HSE06 predicts that a vanadium substitutional on hafnium in hafnon (hafnium silicate) (charge -1, spin 1, about Cs symmetry, nucleus: V with 7 O at 2.01 to 2.28 Å, part of the defect and with the most spin) (remark: transition-metal guests' couplings missed their lab check; the orbital term is left out, and may be large) has a principal ⁵¹V hyperfine coupling constant of smallest magnitude of -81.4 MHz, an A(⁵¹V) principal value (second largest in magnitude) of -183 MHz, a ⁵¹V principal hyperfine parameter A$_{ii}$ of greatest magnitude of -192 MHz and a core-electron contribution to the ⁵¹V Fermi contact coupling of -244 MHz.